Relaxed structures from a DFT study of an O vacancy near the interface of amorphous Al2O3 on monolayer WSe2

They can include metastable forms and reference structures, such as a clean host or a free molecule. Learned potentials proposed many of the starting structures, and made any amorphous part.

A periodic cell (Al64H8O99Se32W16), relaxed in r2SCAN+rVV10:
219
Lattice="13.1978 0 0 0 11.4296 0 0 0 19.3007" pbc="T T T"
Se 7.628 0.93 1.54
Se 7.638 6.61 1.53
Se 2.651 9.493 1.548
Se 5.956 9.494 1.505
Se 9.286 9.494 1.532
Se 1.022 0.928 1.594
Se 4.303 0.93 1.551
Se 10.92 0.928 1.595
Se 2.661 3.777 1.583
Se 5.97 3.764 1.557
Se 9.274 3.787 1.6
Se 1.022 6.629 1.596
Se 4.313 6.604 1.552
Se 10.94 6.643 1.596
Se 12.575 9.502 1.574
Se 12.569 3.821 1.659
W 4.317 2.826 3.238
W 7.622 2.82 3.232
W 5.987 5.672 3.214
W 9.277 5.689 3.243
W 1.026 8.541 3.243
W 4.318 8.533 3.183
W 7.613 8.535 3.168
W 10.92 8.548 3.235
W 2.675 11.393 3.232
W 5.967 11.399 3.191
W 9.256 11.39 3.219
W 1.035 2.827 3.275
W 10.908 2.829 3.273
W 2.676 5.669 3.256
W 12.574 5.712 3.291
W 12.572 11.399 3.254
Se 5.957 9.485 4.824
Se 1.032 0.912 4.915
Se 4.335 0.909 4.891
Se 7.604 0.903 4.884
Se 10.891 0.905 4.908
Se 2.685 3.77 4.939
Se 5.977 3.773 4.894
Se 9.252 3.784 4.927
Se 12.569 3.782 4.948
Se 1.039 6.646 4.934
Se 4.352 6.636 4.879
Se 7.623 6.661 4.868
Se 10.906 6.66 4.931
Se 2.698 9.479 4.884
Se 9.234 9.475 4.858
Se 12.567 9.495 4.912
H 1.791 11.301 7.256
H 1.855 8.067 7.378
H 7.58 8.783 7.471
H 9.532 6.417 7.615
Al 5.239 6.081 7.723
O 7.049 9.569 7.678
O 12.417 0.631 7.751
O 9.798 10.31 7.779
O 6.917 6.216 7.943
O 1.582 10.588 7.875
O 9.474 5.525 7.967
Al 10.694 0.434 8.115
O 1.426 2.343 8.06
O 4.431 7.651 8.086
O 9.15 1.175 8.183
O 1.651 7.704 8.247
Al 8.109 10.996 8.338
O 6.737 0.712 8.445
O 11.667 3.297 8.385
O 6.874 3.461 8.375
O 12.154 6.069 8.419
O 12.268 8.978 8.374
O 4.247 2.128 8.509
Al 12.982 2.232 8.534
Al 5.127 3.684 8.601
Al 5.54 8.996 8.581
Al 7.885 4.975 8.749
Al 13.104 7.421 8.746
O 4.431 10.407 8.718
Al 13.092 10.593 8.66
Al 10.958 4.831 8.819
Al 8.033 2.251 9.004
Al 10.646 9.399 9.035
Al 5.104 0.619 9.053
Al 2.6 2.158 9.273
O 9.157 3.658 9.421
Al 3.164 7.205 9.391
Al 2.559 10.308 9.417
O 9.696 8.163 9.725
O 11.393 11.002 9.677
O 2.231 5.713 9.775
O 6.449 8.289 9.906
O 2.74 0.527 10.076
O 0.793 10.084 10.11
O 8.299 10.467 10.058
O 13.1 1.704 10.29
O 4.871 4.051 10.339
O 3.071 8.798 10.321
O 0.168 7.401 10.543
O 7.521 5.039 10.592
O 10.542 5.469 10.612
O 4.451 6.536 10.564
O 7.855 1.687 10.672
O 2.364 3.169 10.724
O 5.091 0.865 10.818
Al 8.091 8.781 10.75
Al 3.367 4.902 11.024
Al 0.914 5.836 10.988
Al 9.131 4.32 11.117
Al 11.93 0.655 11.171
Al 10.494 7.257 11.205
O 13.099 4.402 11.304
Al 8.62 0.144 11.446
Al 5.576 7.73 11.406
Al 13.17 9.117 11.383
Al 6.026 4.725 11.527
Al 0.783 2.736 11.613
O 11.406 8.793 11.632
Al 3.45 0.724 11.746
O 10.235 0.85 11.668
Al 6.412 1.612 11.656
O 8.821 7.431 11.768
O 10.329 3.432 12.121
Al 2.998 8.872 12.088
O 6.738 8.944 12.129
Al 11.564 4.725 12.172
O 2.135 5.749 12.261
O 12.546 10.747 12.306
O 9.069 10.01 12.442
O 6.382 3.195 12.467
O 6.263 6.33 12.515
O 3.556 10.505 12.544
O 7.164 0.338 12.633
O 1.702 0.967 12.632
O 1.29 8.787 12.609
O 12.428 1.798 12.703
O 11.41 6.463 12.671
O 4.293 7.912 12.74
O 4.361 4.752 12.861
O 4.063 1.893 12.963
Al 7.941 6.713 13.031
Al 10.798 9.97 13.017
O 8.61 5.097 13.063
Al 10.502 1.899 13.197
O 1.598 3.386 13.204
Al 0.177 0.463 13.549
Al 7.627 9.572 13.481
O 8.628 2.218 13.707
Al 4.857 6.517 13.728
Al 5.106 3.145 13.831
Al 2.549 4.931 13.826
O 12.05 4.28 13.852
Al 2.548 1.94 13.998
O 10.682 0.037 14.063
Al 8.078 3.835 14.111
Al 7.541 0.945 14.283
Al 11.616 7.057 14.295
O 7.88 7.933 14.312
Al 1.04 8.956 14.338
Al 3.781 10.473 14.302
O 10.834 8.695 14.385
Al 0.299 3.546 14.453
O 6.442 4.263 14.756
O 3.445 6.177 14.774
O 0.328 10.519 14.779
O 7.797 10.706 14.808
O 6.046 1.744 14.902
O 3.525 3.346 14.936
O 3.105 0.518 15.043
O 0.74 1.849 14.955
O 10.841 2.299 15.007
O 0.039 7.626 14.968
O 2.69 9.162 14.956
O 5.267 10.013 14.97
O 1.229 4.943 15.076
Al 11.058 4.046 15.334
O 5.735 6.933 15.372
O 10.893 5.919 15.485
Al 10.471 0.618 15.721
O 9.134 4.114 15.72
Al 7.4 7.649 16.034
Al 10.404 8.99 16.128
O 8.652 1.176 16.156
O 12.636 3.623 16.299
Al 4.279 6.482 16.281
Al 6.457 4.707 16.464
O 12.045 0.487 16.58
Al 9.47 5.987 16.648
O 9.261 7.75 16.562
O 9.747 10.513 16.618
Al 0.023 10.555 16.607
Al 8.015 10.798 16.56
Al 5.912 1.724 16.669
Al 0.061 1.819 16.696
Al 3.501 3.548 16.721
Al 5.521 10.115 16.662
Al 3.011 0.559 16.809
Al 0.736 4.835 16.762
O 7.629 5.968 16.799
Al 0.003 7.802 16.803
Al 2.857 9.017 16.76
Al 8.725 2.762 16.88
O 11.978 9.075 16.912
O 7.005 9.171 16.907
O 4.727 4.857 16.961
O 1.161 9.144 17.108
O 6.446 0.139 17.188
O 1.291 0.504 17.189
O 4.181 1.928 17.172
O 6.967 3.105 17.191
O 3.685 7.659 17.333
O 3.823 10.446 17.254
O 1.928 3.716 17.398
O 0.16 6.267 17.516
O 10.01 2.744 18.045
O 10.247 5.343 18.085
H 11.152 5.662 18.203
H 11.585 2.26 18.344
H 10.184 3.695 18.275
O 12.581 2.126 18.431
H 12.909 2.875 18.956

A periodic cell (Al64H8O99Se32W16, charge +2), relaxed in HSE06+D3(BJ):
219
Lattice="13.1978 0 0 0 11.4296 0 0 0 19.3007" pbc="T T T"
Se 4.078 0.839 1.616
Se 7.391 0.847 1.637
Se 2.422 3.679 1.63
Se 5.738 3.678 1.641
Se 0.765 6.541 1.643
Se 4.084 6.521 1.592
Se 7.394 6.53 1.626
Se 2.419 9.408 1.596
Se 5.731 9.41 1.592
Se 9.04 9.414 1.623
Se 12.325 9.425 1.632
Se 0.781 0.832 1.659
Se 10.68 0.849 1.674
Se 9.027 3.696 1.683
Se 12.313 3.723 1.715
Se 10.682 6.553 1.673
W 4.075 8.436 3.23
W 0.793 2.743 3.316
W 4.074 2.735 3.285
W 7.377 2.736 3.315
W 10.67 2.746 3.34
W 2.444 5.587 3.268
W 5.727 5.594 3.276
W 9.029 5.602 3.318
W 12.325 5.615 3.335
W 0.783 8.463 3.27
W 7.372 8.451 3.254
W 10.687 8.461 3.291
W 2.443 11.302 3.272
W 5.726 11.311 3.264
W 9.021 11.309 3.298
W 12.334 11.31 3.312
Se 0.808 0.827 4.939
Se 4.084 0.825 4.929
Se 7.359 0.815 4.947
Se 5.711 3.696 4.945
Se 0.813 6.56 4.922
Se 4.082 6.552 4.908
Se 7.359 6.568 4.936
Se 2.456 9.385 4.901
Se 5.695 9.392 4.885
Se 9.017 9.384 4.903
Se 12.342 9.402 4.946
Se 10.666 0.823 4.965
Se 2.444 3.701 4.952
Se 9.013 3.697 4.982
Se 12.341 3.698 4.982
Se 10.671 6.575 4.973
H 1.676 10.98 7.005
H 1.32 7.325 7.062
H 7.742 8.684 7.159
H 9.253 6.183 7.451
O 7.304 9.441 7.548
O 12.402 0.684 7.727
O 9.845 10.328 7.727
O 1.446 10.527 7.82
Al 10.682 0.478 7.99
O 1.345 2.542 8.036
O 4.01 7.218 8.018
O 1.216 7.522 8.005
O 9.167 5.468 8.082
O 9.064 1.112 8.208
O 6.142 5.321 8.271
Al 8.187 10.892 8.336
O 4.287 2.222 8.383
O 11.503 3.245 8.436
O 11.834 6.059 8.364
O 12.154 9.025 8.437
Al 12.921 2.289 8.531
O 7.054 3.11 8.531
Al 5.777 9.654 8.484
O 4.177 10.401 8.559
Al 13.013 10.624 8.637
O 6.44 11.361 8.577
Al 5.396 3.622 8.658
Al 12.774 7.391 8.726
Al 7.763 4.775 8.936
Al 10.781 4.781 8.91
Al 5.325 6.703 8.947
Al 4.838 0.609 9.043
Al 2.649 7.237 9.033
Al 2.585 2.254 9.138
Al 10.579 9.515 9.104
Al 8.387 2.277 9.261
Al 2.472 10.309 9.292
O 6.016 8.27 9.567
O 9.235 3.726 9.689
O 11.37 11.093 9.662
O 2.282 5.714 9.822
O 2.807 0.584 9.882
O 9.831 8.188 9.889
O 2.864 8.684 10.142
O 0.767 10.169 10.082
O 8.553 10.423 10.058
O 4.821 3.983 10.249
O 13.106 1.743 10.264
O 0.089 7.382 10.474
O 4.958 6.331 10.648
O 7.819 1.518 10.678
O 2.371 3.114 10.682
O 7.491 5.105 10.697
O 10.58 5.51 10.708
O 5.064 0.88 10.763
Al 3.301 4.694 11.04
Al 0.936 5.884 11.027
Al 8.606 8.915 11.092
Al 11.944 0.708 11.152
O 13.165 4.412 11.278
Al 10.7 7.245 11.304
Al 9.142 4.527 11.371
Al 5.7 7.799 11.363
Al 13.181 9.2 11.364
Al 8.688 0.152 11.48
Al 5.863 4.838 11.543
Al 3.412 0.788 11.637
Al 0.797 2.72 11.611
O 10.256 0.946 11.673
Al 6.362 1.578 11.666
O 11.473 8.835 11.735
Al 2.962 8.886 11.895
O 6.927 8.96 11.897
O 9.057 7.425 11.976
O 10.371 3.528 12.249
Al 11.684 4.725 12.215
O 2.192 5.788 12.245
O 3.518 10.524 12.344
O 12.585 10.816 12.277
O 6.41 3.201 12.382
O 1.733 1.029 12.531
O 1.31 8.79 12.534
O 9.128 10.048 12.465
O 4.372 8.086 12.571
O 7.15 0.266 12.654
O 12.481 1.848 12.676
O 4.307 4.547 12.667
O 6.279 6.445 12.713
O 11.642 6.472 12.69
O 4.146 1.824 12.906
O 8.629 5.159 13.11
Al 7.977 6.793 13.122
Al 10.878 10.005 13.089
Al 10.571 1.952 13.218
O 1.703 3.417 13.154
Al 0.235 0.515 13.51
Al 7.337 9.767 13.502
O 8.67 2.251 13.686
Al 5.162 3.15 13.749
Al 2.735 4.949 13.753
Al 2.632 1.952 13.934
O 12.22 4.307 13.864
Al 5.019 7.031 13.868
O 10.771 0.096 14.061
Al 3.878 10.479 14.088
Al 8.149 3.864 14.155
Al 7.605 1.005 14.27
Al 11.746 7.093 14.31
O 7.763 8.098 14.286
Al 1.147 8.982 14.279
O 10.935 8.717 14.405
Al 0.478 3.609 14.462
O 3.701 6.188 14.635
O 5.513 10.042 14.552
O 6.498 4.294 14.724
O 0.449 10.554 14.698
O 2.859 9.136 14.795
O 7.933 10.806 14.806
O 3.22 0.479 14.911
O 6.119 1.792 14.853
O 0.884 1.88 14.903
O 3.63 3.329 14.874
O 0.164 7.662 14.937
O 10.915 2.354 15
O 1.457 4.979 15.073
Al 11.205 4.079 15.323
O 10.978 5.935 15.449
O 5.702 7.28 15.535
Al 10.598 0.675 15.73
O 9.21 4.151 15.719
Al 7.495 7.749 16.044
Al 10.517 9.021 16.141
O 8.802 1.231 16.205
O 12.793 3.661 16.253
Al 4.308 6.449 16.278
Al 5.716 10.188 16.337
Al 6.546 4.697 16.436
O 12.205 0.552 16.522
O 9.336 7.779 16.489
Al 0.151 10.605 16.53
Al 6.003 1.782 16.619
Al 9.528 6.005 16.582
Al 2.969 8.975 16.621
O 9.887 10.557 16.613
Al 8.17 10.896 16.556
Al 3.151 0.518 16.675
Al 0.249 1.871 16.683
Al 3.579 3.517 16.656
Al 0.884 4.876 16.745
O 7.668 6.024 16.666
Al 0.148 7.848 16.771
O 7.136 9.29 16.836
Al 8.851 2.814 16.914
O 4.808 4.842 16.897
O 12.108 9.108 16.888
O 4.03 10.373 16.95
O 6.53 0.19 17.039
O 1.294 9.219 16.957
O 1.454 0.516 17.112
O 4.269 1.905 17.088
O 7.069 3.132 17.172
O 2.013 3.665 17.346
O 3.452 7.496 17.263
O 0.293 6.309 17.463
O 10.138 2.82 18.064
O 10.223 5.407 18.064
H 11.74 2.321 18.334
H 10.274 3.766 18.309
H 11.063 5.799 18.311
O 12.726 2.167 18.401
H 13.076 2.848 18.989

A periodic cell (Al64H8O99Se32W16, charge +2), relaxed in HSE06+D3(BJ):
219
Lattice="13.1978 0 0 0 11.4296 0 0 0 19.3007" pbc="T T T"
Se 3.821 0.659 1.642
Se 2.161 3.506 1.648
Se 3.816 6.345 1.626
Se 2.157 9.22 1.628
Se 5.466 9.23 1.63
Se 12.056 9.234 1.65
Se 0.521 0.649 1.665
Se 7.128 0.666 1.665
Se 10.416 0.671 1.685
Se 5.475 3.504 1.666
Se 8.762 3.517 1.692
Se 12.042 3.545 1.723
Se 0.497 6.358 1.655
Se 7.124 6.356 1.653
Se 10.412 6.378 1.692
Se 8.772 9.237 1.656
W 0.526 2.564 3.321
W 3.81 2.559 3.308
W 7.117 2.561 3.337
W 2.166 5.412 3.295
W 5.462 5.416 3.305
W 8.763 5.421 3.336
W 12.061 5.436 3.349
W 0.511 8.269 3.291
W 3.812 8.253 3.268
W 7.108 8.27 3.287
W 10.419 8.282 3.318
W 2.18 11.125 3.291
W 5.467 11.134 3.299
W 8.762 11.135 3.326
W 12.076 11.129 3.318
W 10.408 2.571 3.35
Se 0.546 0.652 4.941
Se 3.808 6.365 4.943
Se 2.178 9.203 4.92
Se 5.433 9.213 4.921
Se 8.753 9.21 4.939
Se 7.105 0.648 4.973
Se 3.818 0.652 4.955
Se 10.428 0.652 4.975
Se 2.172 3.521 4.967
Se 5.45 3.517 4.97
Se 8.756 3.52 5.001
Se 12.077 3.518 4.992
Se 0.531 6.373 4.963
Se 7.1 6.383 4.962
Se 10.409 6.391 4.988
Se 12.079 9.225 4.96
H 7.447 9.037 7.005
H 1.539 8.128 7.104
H 1.789 11.21 7.087
H 9.314 6.338 7.519
O 7.015 9.624 7.636
O 12.437 0.73 7.718
O 9.802 10.306 7.736
O 1.571 10.639 7.829
Al 10.728 0.432 7.976
O 1.424 2.51 8.02
O 1.418 7.692 7.959
O 9.237 5.564 8.076
O 9.216 1.167 8.207
O 6.151 5.371 8.218
O 4.339 7.682 8.153
O 4.342 2.269 8.383
O 7.099 3.225 8.399
O 11.659 3.407 8.42
O 11.915 6.192 8.361
O 12.263 9.084 8.351
Al 5.439 9.173 8.414
Al 8.149 10.983 8.36
O 6.761 0.603 8.503
Al 12.985 2.346 8.511
Al 5.444 3.663 8.614
O 4.361 10.53 8.629
Al 13.096 10.694 8.632
Al 12.935 7.476 8.667
Al 7.846 4.795 8.89
Al 10.862 4.881 8.873
Al 5.125 0.711 8.991
Al 10.665 9.496 9.033
Al 2.666 2.293 9.144
Al 5.479 6.67 9.081
Al 2.801 7.43 9.051
Al 8.278 2.221 9.163
Al 2.561 10.461 9.347
O 9.229 3.712 9.611
O 11.435 11.078 9.632
O 2.438 5.856 9.718
O 6.25 8.174 9.686
O 9.862 8.253 9.873
O 2.813 0.673 9.964
O 0.843 10.206 10.063
O 8.48 10.498 10.077
O 13.167 1.784 10.242
O 4.935 4.026 10.236
O 3.015 8.832 10.169
O 0.263 7.454 10.41
O 2.433 3.254 10.63
O 7.522 5.153 10.649
O 5.149 0.93 10.746
O 10.61 5.543 10.662
O 4.905 6.362 10.703
O 7.918 1.657 10.752
Al 1.05 5.928 10.945
Al 3.432 4.807 11.003
Al 12.014 0.74 11.129
Al 8.597 8.979 11.061
O 0.045 4.487 11.234
Al 9.194 4.489 11.289
Al 10.71 7.291 11.271
Al 0.066 9.236 11.349
Al 5.786 7.804 11.441
Al 8.739 0.217 11.472
Al 3.519 0.827 11.646
Al 0.879 2.792 11.572
Al 5.957 4.828 11.569
O 10.34 0.95 11.668
Al 6.431 1.623 11.684
O 11.556 8.857 11.695
O 9.076 7.482 11.939
Al 3.065 8.956 11.938
O 6.957 9.018 11.959
O 10.451 3.546 12.192
Al 11.742 4.771 12.163
O 2.296 5.834 12.174
O 12.665 10.85 12.254
O 6.494 3.246 12.417
O 9.188 10.089 12.446
O 3.631 10.579 12.376
O 1.829 1.073 12.534
O 1.399 8.847 12.524
O 11.673 6.514 12.644
O 4.442 8.113 12.616
O 7.21 0.313 12.67
O 12.566 1.889 12.652
O 4.394 4.587 12.671
O 6.355 6.472 12.708
O 4.241 1.874 12.907
Al 10.941 10.051 13.049
O 1.782 3.468 13.124
O 8.696 5.173 13.059
Al 8.066 6.815 13.12
Al 10.651 1.985 13.192
Al 0.318 0.56 13.481
Al 7.426 9.804 13.52
O 8.755 2.286 13.684
Al 2.807 4.996 13.716
Al 5.239 3.195 13.774
O 12.285 4.353 13.815
Al 2.709 2 13.926
Al 5.102 7.047 13.894
O 10.855 0.13 14.049
Al 8.223 3.9 14.135
Al 3.973 10.535 14.118
Al 7.682 1.048 14.272
Al 11.814 7.142 14.261
O 7.848 8.114 14.296
Al 1.224 9.041 14.269
Al 0.543 3.658 14.42
O 11.002 8.762 14.369
O 3.771 6.216 14.644
O 5.596 10.084 14.593
O 6.582 4.351 14.731
O 0.53 10.613 14.683
O 2.935 9.189 14.794
O 8.019 10.851 14.815
O 3.309 0.537 14.921
O 6.203 1.843 14.87
O 0.966 1.937 14.884
O 3.703 3.371 14.874
O 0.231 7.715 14.9
O 11 2.398 14.973
O 1.516 5.037 15.022
Al 11.276 4.128 15.282
O 11.051 5.985 15.402
O 5.789 7.293 15.551
Al 10.678 0.722 15.713
O 9.294 4.196 15.699
Al 7.585 7.787 16.055
Al 10.596 9.073 16.107
O 8.891 1.28 16.213
O 12.867 3.716 16.215
Al 4.38 6.482 16.29
Al 6.637 4.749 16.444
Al 5.798 10.233 16.369
O 12.283 0.61 16.514
O 9.428 7.827 16.481
Al 0.226 10.66 16.514
Al 6.092 1.831 16.636
Al 9.63 6.056 16.567
Al 3.044 9.023 16.619
O 9.973 10.604 16.604
Al 8.258 10.945 16.563
Al 3.232 0.571 16.682
Al 0.325 1.926 16.651
Al 3.663 3.564 16.655
Al 0.956 4.933 16.698
O 7.77 6.066 16.689
Al 0.215 7.9 16.735
O 7.222 9.329 16.849
Al 8.944 2.868 16.912
O 4.895 4.881 16.905
O 12.186 9.165 16.854
O 1.366 9.266 16.938
O 4.104 10.422 16.964
O 6.618 0.237 17.057
O 1.531 0.571 17.1
O 4.352 1.955 17.101
O 7.16 3.183 17.18
O 2.093 3.745 17.322
O 3.529 7.546 17.262
O 0.351 6.359 17.425
O 10.392 5.469 18.021
O 10.225 2.888 18.069
H 11.275 5.815 18.175
H 11.866 2.419 18.346
H 10.378 3.838 18.292
O 12.85 2.248 18.382
H 0.049 2.903 18.965

A periodic cell (Al64H8O99Se32W16, charge +1, net moment 1 μB), relaxed in HSE06+D3(BJ):
219
Lattice="13.1978 0 0 0 11.4296 0 0 0 19.3007" pbc="T T T"
Se 4.031 0.795 1.628
Se 7.346 0.798 1.634
Se 2.381 3.638 1.645
Se 5.688 3.633 1.641
Se 4.03 6.471 1.608
Se 7.345 6.48 1.618
Se 2.37 9.358 1.615
Se 5.678 9.361 1.596
Se 8.996 9.367 1.622
Se 12.284 9.371 1.64
Se 0.745 0.786 1.663
Se 10.64 0.8 1.669
Se 8.985 3.65 1.674
Se 12.277 3.682 1.721
Se 0.726 6.495 1.653
Se 10.644 6.511 1.675
W 4.028 8.384 3.242
W 7.327 8.399 3.247
W 0.752 2.695 3.321
W 4.033 2.692 3.297
W 7.335 2.691 3.307
W 10.626 2.7 3.333
W 2.39 5.543 3.293
W 5.685 5.545 3.28
W 8.983 5.555 3.31
W 12.289 5.575 3.341
W 0.736 8.406 3.287
W 10.638 8.418 3.296
W 2.399 11.256 3.286
W 5.685 11.265 3.267
W 8.979 11.262 3.295
W 12.294 11.265 3.309
Se 0.762 0.781 4.944
Se 4.047 0.78 4.94
Se 7.322 0.776 4.942
Se 4.04 6.5 4.928
Se 7.321 6.519 4.929
Se 2.408 9.335 4.917
Se 5.655 9.341 4.879
Se 8.959 9.339 4.911
Se 12.292 9.36 4.949
Se 10.629 0.778 4.957
Se 2.4 3.651 4.969
Se 5.678 3.651 4.951
Se 8.969 3.652 4.976
Se 12.293 3.651 4.982
Se 0.757 6.512 4.963
Se 10.624 6.528 4.968
H 7.508 9.023 7.137
H 1.821 11.322 7.207
H 1.839 8.127 7.294
H 9.541 6.298 7.537
O 7.044 9.733 7.595
O 12.457 0.698 7.744
O 9.849 10.33 7.739
O 1.61 10.663 7.875
Al 10.739 0.465 8.042
O 9.523 5.465 8.008
O 1.471 2.411 8.061
O 6.903 5.992 8.097
O 4.458 7.807 8.054
O 9.197 1.184 8.185
O 1.66 7.743 8.158
O 12.337 9.042 8.343
Al 8.18 11.027 8.333
O 6.95 3.398 8.397
O 11.739 3.36 8.419
O 12.19 6.145 8.405
Al 5.488 9.246 8.418
O 6.801 0.723 8.528
O 4.316 2.208 8.525
Al 13.035 2.282 8.536
Al 5.237 3.75 8.553
Al 13.14 7.486 8.719
O 4.401 10.582 8.667
Al 13.13 10.665 8.651
Al 7.992 4.848 8.812
Al 11.057 4.887 8.831
Al 5.662 6.753 8.884
Al 10.724 9.455 8.982
Al 5.155 0.727 9.073
Al 8.081 2.207 9.058
Al 2.661 2.23 9.243
Al 3.12 7.33 9.257
Al 2.578 10.419 9.405
O 9.205 3.602 9.509
O 11.449 11.042 9.648
O 6.34 8.286 9.691
O 2.331 5.806 9.764
O 9.873 8.236 9.804
O 8.433 10.492 10.039
O 2.781 0.619 10.08
O 0.836 10.156 10.099
O 13.171 1.746 10.286
O 4.959 4.167 10.288
O 3.089 8.87 10.261
O 4.626 6.638 10.358
O 0.238 7.448 10.511
O 7.594 5.019 10.64
O 10.635 5.476 10.621
O 7.91 1.655 10.723
O 2.438 3.234 10.703
O 5.148 0.873 10.838
Al 8.491 8.913 10.92
Al 3.401 4.859 10.982
Al 0.997 5.891 10.973
Al 12.008 0.691 11.156
Al 9.216 4.343 11.164
Al 10.67 7.254 11.234
O 0.002 4.444 11.293
Al 8.727 0.187 11.431
Al 5.688 7.849 11.36
Al 0.05 9.175 11.376
Al 0.855 2.765 11.608
Al 6.098 4.697 11.574
Al 3.5 0.774 11.734
O 10.325 0.889 11.667
Al 6.476 1.556 11.702
O 11.527 8.805 11.708
O 8.998 7.425 11.802
Al 3.057 8.932 12.029
O 6.904 9.005 11.953
O 10.416 3.471 12.161
Al 11.673 4.73 12.18
O 2.25 5.758 12.217
O 12.627 10.798 12.291
O 6.342 6.412 12.428
O 9.167 10.004 12.384
O 6.434 3.153 12.452
O 3.619 10.547 12.5
O 1.776 1.022 12.605
O 4.378 7.954 12.611
O 1.373 8.82 12.577
O 7.26 0.274 12.667
O 12.511 1.834 12.694
O 11.559 6.464 12.669
O 4.494 4.801 12.778
O 4.134 1.922 12.949
Al 8.012 6.75 13.001
Al 10.905 9.992 13.031
O 8.657 5.127 13.063
Al 10.595 1.926 13.198
O 1.683 3.423 13.185
Al 7.602 9.694 13.43
Al 0.265 0.508 13.529
Al 4.933 6.557 13.639
O 8.707 2.24 13.674
Al 5.205 3.134 13.832
Al 2.627 4.954 13.801
O 12.153 4.293 13.852
O 10.745 0.062 14.048
Al 2.624 1.979 13.979
Al 8.187 3.854 14.12
O 7.888 8.026 14.219
Al 7.668 0.974 14.317
Al 11.713 7.089 14.286
Al 1.133 8.993 14.309
Al 3.864 10.521 14.252
O 10.924 8.721 14.38
Al 0.397 3.573 14.456
O 6.531 4.262 14.717
O 3.531 6.219 14.684
O 0.425 10.556 14.738
O 5.402 10.073 14.822
O 7.939 10.73 14.799
O 6.141 1.754 14.881
O 0.843 1.88 14.934
O 3.622 3.39 14.892
O 0.135 7.664 14.932
O 2.799 9.194 14.887
O 3.192 0.554 15.002
O 10.923 2.323 14.999
O 1.33 4.973 15.057
Al 11.157 4.069 15.326
O 5.808 6.968 15.268
O 10.976 5.94 15.457
Al 10.563 0.644 15.709
O 9.223 4.129 15.699
Al 7.473 7.689 15.944
O 8.737 1.209 16.126
Al 10.496 9.026 16.113
Al 4.371 6.507 16.194
O 12.742 3.645 16.278
Al 6.545 4.725 16.418
O 12.149 0.516 16.537
O 9.33 7.785 16.479
Al 5.626 10.155 16.535
Al 8.114 10.808 16.548
Al 6.007 1.749 16.647
Al 9.54 6.024 16.6
O 9.846 10.549 16.624
Al 0.122 10.587 16.566
Al 0.16 1.847 16.685
Al 3.598 3.577 16.683
Al 0.84 4.864 16.746
O 7.7 6.009 16.695
Al 2.957 9.039 16.693
Al 3.103 0.589 16.765
Al 0.107 7.837 16.766
O 7.076 9.195 16.831
Al 8.815 2.789 16.871
O 4.817 4.893 16.89
O 12.079 9.105 16.881
O 1.265 9.182 17.032
O 6.539 0.156 17.129
O 4.274 1.955 17.124
O 3.938 10.468 17.136
O 1.39 0.533 17.157
O 7.054 3.134 17.159
O 3.777 7.678 17.241
O 2.032 3.738 17.357
O 0.285 6.309 17.471
O 10.079 2.768 18.046
O 10.253 5.369 18.052
H 11.66 2.283 18.335
H 10.228 3.714 18.29
H 11.112 5.728 18.284
O 12.649 2.139 18.41
H 12.981 2.824 19.004
